Compound; System; Functional; Density of states within about 0.4 eV of the Fermi level [states/eV per atom]; Spin polarisation near the Fermi level [%]; Largest spin moment on one atom [μB]
antiperovskite Co4N; Cd_Co defect (12-fold site), 1 of 32 replaced; GGA-PBEsol; 1.141; -64.78; 1.970